According to r²SCAN, Cl(Te) (next to 3 Ge and 3 Sb) in a sheet of GeSb₂SeTe₃ (1 in 12) (remark: doubtful) has an E_vac − EF of 4.1 eV.
At the r²SCAN level, a (11-20) film of NiCu (about 7 Å thick ({110} on the underlying cubic axes), with Ag for the outermost Cu) (remark: doubtful) shows an E_vac − EF of 4.2 eV.
At the GGA-PBEsol level, tetragonal TiTa₂N₃(001) surface (No. 139) (19.5 Å film) shows an E_vac − EF of 3.0 eV.
At the PBE+rVV10L level, B1 ScN(001) surface (8.9 Å film) shows an E_vac − EF of 3.6 eV.
According to r²SCAN, cubic Rb₂OsBr₆(111) surface (No. 225) (17.9 Å film) has an E_vac − EF of 5.1 eV.
According to GGA-PBE, trigonal Fe₂Mn(0001) surface (No. 164) (17.9 Å film) (remark: not the ground state; doubtful) has an E_vac − EF of 5.0 eV.
At the revPBE level, neutral W(Se) (next to 1 Mo and 2 W) in a sheet of WMo₂S₂Se₄ (27-atom cell) (remark: doubtful) shows an E_vac − EF of 4.0 eV.
According to GGA-PBEsol, tetragonal V₂MnFe(110) surface (No. 123) (6.0 Å film) has an E_vac − EF of 4.8 eV.